PET-MAD-S 1.6 (machine-learned potential) gives Sr2Au4ZnAgAl4 (C2/m) a volume per atom of 20.9 A^3/atom.
PET-MAD-S 1.6 (machine-learned potential) gives ordered Y2Hf0.5Zr0.5N3 (C2/m) a volume per atom of 13.6 A^3/atom.